Computed values

Calculations on orthorhombic CoFeCrO4 (Imma) with r²SCAN+U shifted to the HSE06 gap yield a refractive index along the a axis at 589 nm of 2.34, a real part of the refractive index for E ∥ b at 589 nm of 2.44 and a n (E ∥ c, λ = 589 nm) of 2.38.
Calculations on orthorhombic PrNiGa (Pnma) with DFT (r2SCAN) yield a Ni–Ga nearest-neighbor distance of 2.47 angstrom and a Pr–Ni nearest-neighbor distance of 2.94 angstrom.